Computed values

the reaction Al(CH3)2Cl* → Al(CH3)Cl* + CH3* on Al-terminated RuAl(100) precovered with 1.9 PF3 per nm² (1.07 nm² cell) was studied in harmonic transition-state theory on r2SCAN+rVV10//rev-vdW-DF2 (remark: the same calculation in rev-vdW-DF2 missed its lab check on clean surfaces' barriers; an adsorbed state may be short-lived; the surface itself rearranges; may be too fast, as any rise to the separated fragments isn't counted), where its log10 of the forward rate constant in s⁻¹ (200 °C) equals 4.7, its log10 of the forward rate constant in s⁻¹ (300 °C) equals 6.3 and its log10 of the forward rate constant in s⁻¹ (400 °C) equals 7.4.
Within RPBE, F diffusion along the Rh(111)/N-terminated WC-type TaN(0001) coincidence interface (matched at 16:13 surface cells, rotated by 13.9°, TaN strained by 1.5% and 1.5%) (remark: the same calculation in r2SCAN missed its lab check; an idealized interface; some host atoms leave their sites in the lowest form; the defect probably lies lower away from the interface) is found to have an energy of the interstitial F above the most stable state of F there of 2.42 eV.
Within HSE, Mg_Hf–S_O in baddeleyite-type HfO2 (charge -1, spin 1/2, on the O site with 3 Hf at a mean 2.08 Å, about C1 symmetry, nucleus: Hf with 6 O at 2.09 to 2.22 Å and 1 S at 2.47 Å, 2.47 Å from the atom with the most spin) (remark: this charge is never the stable one) is found to have a net spin on the atom (in its Voronoi cell) of 0.002 electrons, a net p spin on the atom (in its PAW sphere) of -0.001 electrons and a net d spin on the atom (in its PAW sphere) of -0.001 electrons.
An O atom (bonded to 2 In and 1 Ga; 3.05 Å from the defect) at an O vacancy (charge 0; the missing O was bonded to 2 In, 1 Ga and 1 Zn; nearest metals In at 1.8 Å, Zn at 1.9 Å, In at 2.3 Å, Zn at 3.2 Å and Ga at 3.2 Å) in amorphous 1:3:2 indium-gallium-zinc oxide was studied in r²SCAN (remark: not checked against measurements; a learned potential made the glass; includes a lasting rearrangement of the glass; with the core hole its sign may differ), where its initial-state O 1s binding-energy shift (relative to its element's mean in the defect-free film) equals 0.08 eV and its initial-state O 1s binding-energy shift (relative to the same atom without the defect) equals 0.06 eV.
Within rev-vdW-DF2, the reaction Rh(acac)(cod)* → Rh(cyclo[CH2CH2CHCHCH2CHCHCH])(acac)* + H* on Rh(211) precovered with 7.3 CO per nm² (1.78 nm² cell, acac: acetylacetonate, cod: 1,5-cyclooctadiene) (remark: this method missed its lab check on clean surfaces' barriers; any barrier to entering the layer is left out) is found to have an energy of the transition state relative to the gas-phase reactant of -0.60 eV.
Within HISS + transition-state theory with r2SCAN prefactors, interstitial hydrogen in amorphous indium tin oxide (In:Sn = 9:1) (153-atom sample no. 6) (remark: a learned potential made the glass; the activation energy is too high, to judge by measurements on In-Ga-Zn oxides) is found to have a log10 of the defect's diffusivity in cm²/s (charge +1, at 100 °C) of -22.0, a log10 of the defect's diffusivity in cm²/s (charge +1, at 200 °C) of -17.5, a log10 of the defect's diffusivity in cm²/s (charge +1, at 300 °C) of -14.5 and a log10 of the defect's diffusivity in cm²/s (charge +1, at 400 °C) of -12.4.
Within optB88-vdW//rev-vdW-DF2, SiH2I2 on Co/Si-terminated CoSi(100) with preadsorbed Cp (1.9 nm⁻²) (1.56 nm² cell) (remark: the same calculation in rev-vdW-DF2 missed its lab check on clean surfaces; it may split as it lands; an adsorbate has partly split; an adsorbed state may be short-lived; the clean surface's cell may differ in width) is found to have a change in adsorption energy from the clean surface (positive if weaker) of -0.07 eV.
hydrogen ingress at the (111) face of molybdenum (the most weakly bound atom of an adsorbed layer of 15.5 H atoms/nm² (8 per cell), with the others left on the surface, from its most stable site on the surface to that up to 2.15 Å deep, no tunneling) was studied in r2SCAN+rVV10 + harmonic transition-state theory on rescaled rev-vdW-DF2 geometries and vibrations (remark: not checked against measurements; a lower route may have been missed; rough, as the saddle is mainly a motion of other atoms), where its log10 of the rate constant in s⁻¹ (200 °C) equals 2.7, its log10 of the rate constant in s⁻¹ (300 °C) equals 4.5 and its log10 of the rate constant in s⁻¹ (400 °C) equals 5.8.
Within transition-state theory on PBEsol, a single Rh atom adsorbed at the B step edge (triangular microfacet) of Pd(111) (remark: the same calculation in r2SCAN+rVV10 missed its lab check on barriers; the adatom is metastable, as it's lower once it enters or rearranges the surface) is found to have a rate per path of hopping along the step's foot (25 °C) of 4700 s⁻¹, a rate per path of hopping along the step's foot (100 °C) of 260000 s⁻¹, a rate per path of hopping along the step's foot (250 °C) of 2.5e+07 s⁻¹ and a rate per path of hopping along the step's foot (400 °C) of 3.1e+08 s⁻¹.
The reaction NH3 → NH2* + H* (dissociative adsorption) on bare Cu(111) (0.88 nm² cell) was studied in transition-state theory on rev-vdW-DF2//r2SCAN+rVV10 (remark: r2SCAN+rVV10 missed its lab check on barriers), where its log10 of the rate constant of crossing the barrier in s⁻¹ (from the adsorbed state, 300 °C) equals -0.1 and its log10 of the rate constant of crossing the barrier in s⁻¹ (from the adsorbed state, 400 °C) equals 1.8.
Within r2SCAN on HSE06 geometries, Ge_Al–Li_Al in AlN (charge +1, spin 1, about C1 symmetry) (remark: the ground state is unsure) is found to have a net spin on all the Al atoms of 0.00 electrons, a net spin on all the Ge atoms of 0.00 electrons, a net spin on all the Li atoms of 0.06 electrons and a net spin on all the N atoms of 1.94 electrons.
Within binary-encounter-Bethe (BEB) theory on G0W0 levels//ωB97X-D3(BJ), gaseous Si2HCl5 (name: pentachlorodisilane) (remark: this method missed its lab check) is found to have a peak total electron-impact ionization cross section of 22.6 Å².
Within r²SCAN, N_S–N_S in tungstenite (WS2) (No. 194) (2H polytype, at the measured lattice, charge 0, Cs symmetry, local vibrational mode: the 8th highest of 8, mostly of atoms other than the defect's N and N, in a phonon gap) (remark: its lab check passed, but had no case like this) is found to have a harmonic wavenumber of 194 cm-1.
Within rev-vdW-DF2, the band of the O-H stretch of hydrogen-bonded OH bonded to La and Si (the lower in wavenumber of 2 such; one mode per cell) at the reacting site before the step La-O-H* + Hf(NMe2)4 → La-O-Hf(NMe2)3* + HNMe2 (earlier: LaCp3 binds at O-H and loses Cp as CpH, then H2O replaces the grafted group's Cp with OH, releasing CpH (twice)) on α-cristobalite SiO2(101) with 4.9 single silanols per nm² (1.6 nm² cell) (remark: not checked against measurements; other bonds also changed, which the equation doesn't show) is found to have an infrared intensity (per cell, field normal to the surface) of 330 km/mol.
N vacancy close to the GaN(0001)/HfO2 interface (0.9 Å into the GaN from interface 2, the N face, (000-1), of GaN against HfO2, at a site bonded to 3 Ga + 1 Hf) was studied in HSE (remark: one site in one model; one charge is only metastable; this method missed its lab check), where its transition level above valence band of amorphous HfO2 (-1/-3) equals 4.25 eV, its transition level below conduction band of amorphous HfO2 (-1/-3) equals 1.31 eV, its transition level above valence band of GaN (-2/-3) equals 3.38 eV, its transition level below conduction band of GaN (-2/-3) equals -0.17 eV, its transition level above valence band of amorphous HfO2 (-2/-3) equals 4.06 eV and its transition level below conduction band of amorphous HfO2 (-2/-3) equals 1.50 eV.
Within HSE06 ΔSCF on r2SCAN+rVV10 geometries, a Cl atom (in CH3AlCl; bonded to Al, and to La of the surface; accepting 2 H bonds from O) of the adsorbed product of the step O-H* + AlMe2Cl → O-AlMeCl* + CH4 on hydroxylated (0001) slab of hexagonal La2O3 (OH coverage: 10.0 nm⁻²) (coverage 0.83 per nm²) (remark: its lab check passed, but had no case like this; one of several forms of this termination; the surface is metastable, as it has a lower form; the product may have lower forms; a little less sure, as it converged slowly) is found to have a core-level Cl 2p3/2 binding energy (from the vacuum level of the adsorbate-free surface, calibrated to one measured line) of 202.95 eV.
Within PBEsol on HSE06 geometries, Si_Y–V_Y in cubic Y2O3 (charge -1, spin 1/2, on the Y site with 6 O at a mean 2.28 Å and the Y site with 6 O at a mean 2.28 Å, about C1 symmetry, nucleus: Y with 6 O at 2.20 to 2.55 Å, 2.21 Å from the atom with the most spin) (remark: this charge is never the stable one; the isotropic part lacks core polarization) is found to have an isotropic ⁸⁹Y hyperfine coupling a of 7.34 MHz and an axial ⁸⁹Y hyperfine coupling b (A∥ = a + 2b) of -0.22 MHz.
Within r²SCAN, an O atom (bonded to 2 In and 2 Zn; 3.71 Å from the defect) at interstitial H (charge -1; as a hydroxyl; nearest metals Zn at 2.5 Å, In at 2.5 Å, Zn at 2.5 Å, In at 2.9 Å and Zn at 3.1 Å) in amorphous indium-zinc oxide (2:1 In:Zn) (remark: such values missed their lab check; a learned potential made the glass; it may ionize in a larger cell; metals trap two of the electrons, and in HSE06 such forms are almost never as stable as charge +1) is found to have a quadrupole coupling C_Q of ¹⁷O of 2.20 MHz and a field-gradient asymmetry η of 0.27.
Al_Si–Ti_Si in beta-Si3N4 (charge 0, spin 1/2, about C1 symmetry, nucleus: Al with 4 N at 1.81 to 1.90 Å, part of the defect, 1.9 Å from the atom with the most spin) was studied in HSE, where its quadrupole coupling eQVzz/h of ²⁷Al equals 7.79 MHz, its field-gradient asymmetry η equals 0.54, its net spin on the atom (in its Voronoi cell) equals -0.002 electrons, its net s spin on the atom (in its PAW sphere) equals -0.002 electrons, its net p spin on the atom (in its PAW sphere) equals -0.004 electrons and its net d spin on the atom (in its PAW sphere) equals 0.002 electrons.
Within RPBE//r2SCAN+rVV10, Cl-terminated Ge(100)-(2×1), one Cl per dimer atom, after substituting F for 0.8 Cl per nm² (1.28 nm² cell) (remark: r2SCAN+rVV10 missed its lab check on level shifts) is found to have a shift of the vacuum level from the unmodified surface (against the potential deep in the slab) of 0.07 eV.
the aqueous conversion of [Zn(C5H7NO4)(H2O)3] (trigonal bipyramidal, singlet, ligand bound by 1 amine N and 1 carboxyl O) to [Zn(C5H7NO4)(H2O)2] (trigonal bipyramidal, singlet, ligand bound by 1 amine N and 2 carboxyl O) (balanced by liquid water; ligand, in any protonation state: L-glutamate) was studied in ωB97M-V/SMD//B3LYP-D4 with no outer waters (remark: not checked against measurements), where its standard Gibbs energy change at 25 °C equals -15.8 kJ/mol.
Within r2SCAN molecular dynamics, the recoil ejection of Al from the surface of clean Al(111) + 1.2 O/nm² (kick along the outward normal to the Al atom, which has 9 Al-Al and 1 Al-O bonds to the surface and lies 0.76 Å below the highest atom, 0.83 nm² cell at 0 K) (remark: this method missed its lab check on differences between elements' cohesive energies) is found to have a threshold recoil energy of 5.09 eV and a ratio of the threshold recoil energy to the frozen-atom removal energy of 1.03.
Within DD-PBE0, self-trapped holes (a peroxide at charge +2) in amorphous Ga-Zn oxide (Ga:Zn = 1:2) (on atoms within a few Å of an O site at the top of the valence band, originally bonded to Zn at 1.94 Å, Zn at 1.95 Å, Zn at 1.99 Å, Zn at 2.04 Å) (remark: a learned potential made the glass; not checked against measurements, and a related check on crystals missed; a single hole may be bound too weakly; one site in one model) is found to have a transition level below conduction band (+2/+1) of 2.62 eV, a transition level below conduction band (+1/0) of 3.18 eV, a transition level above valence band (+2/+1) of 1.36 eV and a transition level above valence band (+1/0) of 0.80 eV.
The reaction CoCp(CO)2 → Co(C5H5)(CO)* + CO (neutral ligand's displacement) on hydroxylated α-Al2O3(0001) with 15.3 bridging OH/nm² (1.37 nm² cell) was studied in r2SCAN+rVV10 (remark: a structure isn't fully relaxed; its electronic state is in doubt), where its Bader charge of the reacting O atom at the transition state equals -1.45 e, its Bader charge of the reacting Co atom at the transition state equals 0.87 e and its Bader charge of the reacting C atom at the transition state equals 1.05 e.